DFT results

DFT-LDA run on NiAs-type chromium antimonide, at 7.5 GPa (remark: doubtful) finished: mean Fermi velocity = 3.094 10⁵ m/s
DFT-LDA run on silver indium diselenide (AgInSe2) (space group P4/mmm) (remark: doubtful) finished: mean Fermi velocity = 8.233 10⁵ m/s
MS2 run on rock-salt vanadium mononitride finished: mean Fermi velocity = 4.335 10⁵ m/s
WC run on YPb3 (space group Pm-3m) (remark: doubtful) finished: mean Fermi velocity = 6.496 10⁵ m/s
SCAN run on L12 Pt3Ag (space group Pm-3m) (remark: doubtful) finished: mean Fermi velocity = 4.327 10⁵ m/s
LAK run on HfNbN2 (hafnium niobium nitride) (space group P4/mmm) (remark: doubtful) finished: mean Fermi velocity = 8.416 10⁵ m/s
WC run on B2 ZrRu, at 4 GPa (remark: doubtful) finished: mean Fermi velocity = 6.406 10⁵ m/s
r²SCAN run on Ti-Nb compound TiNb (space group Pm-3m) (remark: doubtful) finished: mean Fermi velocity = 3.813 10⁵ m/s
LAK run on Nd-Sn-Pb compound NdSn2Pb (space group P4/mmm) (remark: doubtful) finished: mean Fermi velocity = 2.911 10⁵ m/s
DFT-LDA run on Cu-Pt compound CuPt (space group P4/mmm), at 4.5 GPa finished: mean Fermi velocity = 4.076 10⁵ m/s
GGA-PBEsol run on ordered Zr0.5Ti0.5N (space group P-6m2), started as P3m1 (remark: doubtful) finished: mean Fermi velocity = 4.263 10⁵ m/s
GGA-PBE run on Sn2GeC (space group P-4m2) finished: mean Fermi velocity = 3.804 10⁵ m/s